When orthorhombic In3PAs2 (space group Imm2, #44) is calculated with GFN1-xTB (tight binding) (remark: without LO-TO splitting), the highest zone-center phonon is 326 cm-1.

We ran r2SCAN meta-GGA on monoclinic VLiS3 (space group Cm, #8) and found that its volume is 22.5 Å³/atom.

When BaRh3B2 (space group P6/mmm) (-2% biaxial strain in the (0001) plane) is calculated with HSE06 hybrid DFT, the volume is 13.4 Å³/atom.

When NiRhSi4 (space group P4/mmm) is calculated with GGA-PBEsol, the calculated band gap is 0.00 eV.

We ran r2SCAN meta-GGA on orthorhombic Pb4SSeTe2 (space group Pmm2, #25) and found that its calculated smallest direct gap is 0.680 eV.

We ran rMS-RPBEl on tetragonal Ir2Ti2Ca (space group I4/mmm, #139) (at p = 7.5 GPa) and found that its density of states within about 0.2 eV of the Fermi level is 0.760 states/eV per atom.

We ran PET-OMat-S (machine-learned potential) on trigonal Ti6N (space group P-31m, #162) and found that its bulk modulus is 124 GPa.

We ran LDA (VWN) on tetragonal Al4TiAg3 (space group P4/mmm, #123) and found that its calculated band gap is 0.00 eV.

We ran r2SCAN+rVV10 on SrPbTeO6 (space group P312) (+1.5% shear strain between [0001] and [11-20]) and found that its energy relative to the unstrained cell is 0.430 meV/atom and its shear stress is 0.605 GPa.

When trigonal Al2SrGe2O8 (space group P-3, #147) is calculated with mTASK, the electron effective mass is 0.54 m_e.

We ran rVV10 on rhombohedral SnTeH2 (space group R-3m, #166) and found that its density of states within about 0.2 eV of the Fermi level is 0.383 states/eV per atom.

When AlB3SbAs3 (space group Pm) is calculated with DFT-LDA (remark: doubtful), the electron effective mass is 0.43 m_e.

We ran DFT-LDA on RbMoTeO6 (space group P312) (+0.5% uniaxial strain along [0001]) and found that its density of states within about 0.2 eV of the Fermi level is 0.215 states/eV per atom.

When rhombohedral NbNaS3 (space group R-3, #148) is calculated with DD-RSH-CAM, the calculated smallest direct gap is 2.399 eV.

When NbNS (space group Immm) is calculated with r2SCAN+D3(BJ)+SOC (remark: doubtful: it includes the strain energy of another functional's geometry), the formation energy is -0.87 eV/atom.

We ran HSE12s on rhombohedral copper aluminum ditelluride (CuAlTe2) (space group R-3m, #166) and found that its density of states within about 0.2 eV of the Fermi level is 0.313 states/eV per atom and its mean Fermi velocity is 5.695 10⁵ m/s.

When tetragonal InZr8 (space group I4/mmm, #139) is calculated with TM, the density of states within about 0.2 eV of the Fermi level is 1.092 states/eV per atom.

When trigonal Ag2SrSe2 (space group P-3m1, #164) is calculated with DFT-LDA, the bulk modulus is 65 GPa.

When tetragonal AgY2Cd (space group P4/mmm, #123) is calculated with HISS, the calculated band gap is 0.00 eV.

We ran r2SCAN+rVV10 on In2CoNiSb2 (space group R3m) (+1% biaxial strain in the (10-10) plane) and found that its calculated band gap is 0.00 eV.

We ran PET-OMat-S (machine-learned potential) on trigonal Ti2Zr3VN6 (space group P-3m1, #164) and found that its bulk modulus is 242 GPa.

When trigonal Hf2CN4 (space group P-3m1, #164) is calculated with HSE06+BSE, the binding energy of the lowest direct exciton is 0.347 eV and the refractive index at 589 nm with excitons is 2.549.

We ran PET-MAD-S 1.6 (machine-learned potential) on tetragonal K2NaF3 (space group I4/mmm, #139) and found that its shear modulus (Hill average) is 20.65 GPa, its Young's modulus (Hill average) is 52.18 GPa, its elastic constant C11 is 63.00 GPa, its elastic constant C12 is 32.94 GPa, its elastic constant C13 is 14.24 GPa and its elastic constant C33 is 81.80 GPa.

When cubic CuNiTe (space group F-43m, #216) (at p = 10 GPa) is calculated with r2SCAN meta-GGA, the lattice constant a is 5.685 Å, the density is 9.032 g/cm³, the mean distance to the nearest neighbour is 2.462 Å, the shortest distance from Te to its first shell of neighbours is 2.462 Å, the longest distance from Te to its first shell of neighbours is 2.462 Å and the change in volume is -7.058 %.

We ran G0W0+BSE on rhombohedral Ga2Mg3O6 (space group R3m, #160) ((0001)-plane biaxial strain: -0.8%) and found that its refractive index at 589 nm with excitons is 1.829.

When hexagonal cesium bromide (CsBr) (space group P63/mmc, #194) is calculated with WC, the volume is 46.4 Å³/atom.

We ran HSE06 hybrid DFT on rhombohedral strontium hafnate (SrHfO3) (space group R-3, #148) and found that its volume is 14.8 Å³/atom.

We ran DD-PBE0 on orthorhombic GeHfO4 (space group Cmmm, #65) and found that its calculated band gap is 3.76 eV.

We ran HSE03+SOC on rhombohedral InCaSrNaBr6 (space group R3, #146) and found that its bulk modulus is 19 GPa.

When trigonal SnInSb (space group P3m1, #156) is calculated with OFR2, the volume is 28.4 Å³/atom.

When triclinic Ge3Se4O2 (space group P1, #1) is calculated with AM05, the calculated band gap is 1.30 eV.

When Ba2BN2Cl (space group R-3m) is calculated with GGA-PBEsol, the electron effective mass is 0.42 m_e.